Computed values

| crystal | system | method | remark | result |
|---|---|---|---|---|
| adlayer of Cp on Al/Cu-terminated η2-CuAl(001) (axes b < c < a) | A = 1.48 nm² | r2SCAN+rVV10//rev-vdW-DF2 | not checked against measurements | E_form per adsorbate (mean, 4.7 nm⁻², reference states CH4(g), H2(g)) 6.36 eV |
| layer of adsorbed CH on aluminum-terminated NiAl (100) | A = 1.0 nm² | r2SCAN+rVV10//rev-vdW-DF2 | not checked against measurements | E_form per adsorbate (mean, 1.0 nm⁻², reference states CH4(g), H2(g)) 0.72 eV; E_form per adsorbate (mean, 4.0 nm⁻², reference states CH4(g), H2(g)) 1.06 eV; E_form per adsorbate (mean, 8.0 nm⁻², reference states CH4(g), H2(g)) 1.18 eV; E_form per adsorbate (mean, 9.0 nm⁻², reference states CH4(g), H2(g)) 1.23 eV; E_form per adsorbate (mean, 10.0 nm⁻², reference states CH4(g), H2(g)) 1.44 eV; E_form per adsorbate (mean, 12.1 nm⁻², reference states CH4(g), H2(g)) 1.79 eV |